Simulation summary

Ti₃Zr₃Au₂ (space group R32) by MS-PBEl -> density of states within about 0.2 eV of the Fermi energy 0.924 states/eV per atom